Computed values

Q: What does PET-OMat-S (machine-learned potential) give for Ta2Ru3 (space group I4/mmm)?
A: The enthalpy of formation is -0.24 eV/atom.

Q: What does DFT (PBEsol) give for BaYAuTe₃ (space group P2₁/m) (remark: doubtful: the gap is so narrow that the bands may be inverted)?
A: The CBM effective mass is 0.36 mₑ.

Q: What does r2SCAN+D3(BJ) give for Sr₂K₃TlO₄ (space group Cm)?
A: The atomic volume is 20.9 Å³ per atom.

Task: estimate the hybrid DFT (HSE06) result for Y₂NiZn (space group P4/mmm).
Answer: average DOS within approximately ±0.2 eV of the Fermi level 0.420 states/eV per atom and average band velocity magnitude at EF 5.953 10⁵ m/s